DFT results

* Sr3Li2AuSn3 (space group R32): HSE06 (remark: doubtful: the cell and its end members may not have kept one structure) energy relative to the composition-weighted average of SrLiSn and SrAuSn in their P-6m2 forms 10.64 meV/atom